Simulation summary

Q: What does r2SCAN with HSE06's shift give for a-Ge₄₃Se₅₇ (remark: a learned potential made the glass)?
A: The refractive index at a wavelength of 1550 nm is 3.022.